Computed values

We ran GGA-PBEsol on N on Ge's site next to Si on Ge's site in diamond-cubic Ge (Fd-3m) (at the measured lattice, charge +1, C3v symmetry, local vibrational mode: the 3rd highest of 4, shared by the defect's N and Si, 2-fold degenerate) and found that its harmonic wavenumber (64-site cell, one k-point) is 308 cm-1. We ran PBEsol + Boltzmann transport on Al/Cu(100) (fcc Cu) at 7.8 Al atoms/nm² after random deposition and annealing (ensemble average over 2 supercells, each 102 Å² in surface area) (remark: the same calculation in r2SCAN missed its lab check; the added atoms have clustered) and found that its diffuseness 1 - p of electron scattering (share of drift momentum lost, 0 if specular) is 0.755 and its added resistivity times thickness per surface of a thick film is 8.66 μΩ cm nm.